Computed values

B3LYP run on Sc7CoBr12 in R-3, No. 148, Hf_Sc center (next to 5 Br and 1 Co), 7.14% Hf substitution (remark: doubtful) finished: calculated largest E_g near the Fermi energy = 0.821 eV